Simulation summary

r2SCAN+D3(BJ) run on dibarium silicide (Ba2Si) [Pnma], (001) slab, 19.9 Å film finished: ionization potential = 1.96 eV
AM05 run on FeSeS [P213], V_Se^×, 24-atom cell finished: total spin magnetic moment of the cell = 0.088 μ_B, largest local magnetic moment (spin contribution) = 0.050 μ_B
r²SCAN run on Pd6CuIn5 [C2/m], V_In^× (site 2 of 3), 24-atom cell finished: mean radial shift ⟨Δr⟩ of the defect's first neighbours (negative if inward) = -0.018 angstrom, max. displacement of host atoms = 0.155 angstrom
GGA-PBEsol run on UNI, sheet finished: a = 3.847 angstrom, vertical distance between the top and bottom atoms = 6.098 angstrom
HSE run on Ni2Se3 [R-3c], V_Se^×, 30-atom cell finished: near-Fermi-level density of states (DOS, window half-width ≈ 0.4 eV) = 0.420 states/eV per atom
rVV10 run on stibnite diantimony trisulfide [Pnma], vanadium on the Sb site (3-fold site), 6.25% V finished: total spin magnetic moment of the cell = 2 μ_B, largest local magnetic moment (spin contribution) = 1.755 μ_B
r²SCAN run on Ca2Rh3P [R-3m], Ni_Rh, 1 in 12 finished: near-Fermi-level density of states (DOS, window half-width ≈ 0.4 eV) = 0.454 states/eV per atom
LDA run on Mg2RhAl3 [R-3m], Ir_Rh, 25% Ir finished: near-Fermi-level density of states (DOS, window half-width ≈ 0.4 eV) = 0.359 states/eV per atom